Computed values

PTO (PbTiO<sub>3</sub>) (space group P4mm, no. 99) was studied in HSEsol, where its calculated band gap equals 2.8 eV.

magnesium silicon nitride (MgSiN<sub>2</sub>) (space group R3m, no. 160) was studied in PW91, where its energy of formation equals -1.0 eV per atom.